Compound; Symmetry; System; experiment; Method; Remark; Result
PtNi3Al4; P4/mmm; +0.8% biaxial strain in the (001) plane; -; GGA-PBEsol; -; density of states at the Fermi level 0.419 states/eV per atom
Ca2TiVO6; P4/mmm; at 1.5 GPa; -; GGA-PBEsol; doubtful; "density of states at the Fermi level 0.268 states/eV per atom; largest spin moment on one atom 0.324 μB"
Zr2CN; P4/mmm; +0.75% uniaxial strain along [100]; -; GGA-PBEsol; -; "density of states at the Fermi level 0.242 states/eV per atom; mean Fermi velocity 8.000 10⁵ m/s; energy relative to the unstrained cell 0.881 meV/atom; uniaxial stress, positive in tension 3.088 GPa"
CdCu3O4; Pm; +3.6% biaxial strain in the (001) plane; -; r²SCAN; -; density of states at the Fermi level 0.617 states/eV per atom
CoSb6Te2; P-62m; -; -; LDA; doubtful; density of states at the Fermi level 0.638 states/eV per atom
PtPdZn2; Pmmm; +2% biaxial strain in the (001) plane; -; GGA-PBE; -; "density of states at the Fermi level 0.204 states/eV per atom; mean Fermi velocity 10.92 10⁵ m/s"
LiAg3; P6_3/mmc; -; -; PBE+D3(BJ)-ATM; -; density of states at the Fermi level 0.318 states/eV per atom
AsCu3; Pm-3m; -; -; GGA-PBEsol; doubtful; "density of states at the Fermi level 0.273 states/eV per atom; mean Fermi velocity 9.465 10⁵ m/s"
L12 MnNi3; Pm-3m; -; ordered moment = 3.2 μB (for Mn, ordered alloy); GGA-PBEsol; -; "density of states at the Fermi level 1.074 states/eV per atom; mean Fermi velocity 2.316 10⁵ m/s; spin polarisation near the Fermi level 4.64 %; largest spin moment on one atom 3.060 μB"
SnGe; I-4m2; -; -; GGA-PBE; -; "density of states at the Fermi level 0.459 states/eV per atom; mean Fermi velocity 12.12 10⁵ m/s"
CuO (cupric oxide); Fm-3m; at 16 GPa; -; GGA-PBE; -; "density of states at the Fermi level 0.696 states/eV per atom; mean Fermi velocity 4.813 10⁵ m/s"
zinc-blende tungsten carbide; -; -; -; GGA-PBEsol; -; "density of states at the Fermi level 0.493 states/eV per atom; mean Fermi velocity 4.667 10⁵ m/s; energy relative to the WC type structure 771.1 meV/atom"